Computed values

Task: estimate the HSE06+D3(BJ) result for triclinic SiGe3S8 (space group P1, #1).
Answer: average electron effective mass 0.81 m_e

Task: estimate the DFT-PBEsol result for tetragonal Cu2ZnBr4 (space group P-42m, #111).
Answer: average electron effective mass 0.23 m_e

Q: What does rev-vdW-DF2 give for monoclinic Y6S3Te5Se (space group Cm, #8) (remark: doubtful)?
A: The average electron effective mass is 0.56 m_e.

Q: What does SCAN give for rhombohedral Mg2SeTe (space group R-3m, #166)?
A: The average electron effective mass is 0.26 m_e.

Task: estimate the SCAN+rVV10 result for tetragonal Ag2TeI4 (space group I4/m, #87).
Answer: average electron effective mass 0.65 m_e

Q: What does DFT (r2SCAN) give for tetragonal Al2PAs (space group I-42d, #122) (remark: doubtful)?
A: The average electron effective mass is 0.32 m_e.

Q: What does TASK give for monoclinic Bi2Sb2S3Te3 (space group Pm, #6)?
A: The average electron effective mass is 0.23 m_e.

Task: estimate the rev-vdW-DF2 result for a sheet of Sn2PtS6 (space group C2/m) (2 layers) (remark: doubtful).
Answer: average electron effective mass 0.44 m_e